## Sr3Zr2O7 (space group Cmc21, #36)
r2SCAN+rVV10 results
heat of formation: -3.54 eV atom⁻¹

## Li4Y3Ge4 (space group Immm, #71)
DFT-r2SCAN results
heat of formation: -0.75 eV atom⁻¹

## Sr3Ge2C6H3 (space group R3m, #160)
DFT-PBEsol results
heat of formation: -0.32 eV atom⁻¹

## γ-lithium iodate
DFT-r2SCAN results
heat of formation: -1.00 eV atom⁻¹
experiment: LiIO3 (P63): formation enthalpy -120.31 kcal/mol (298 K)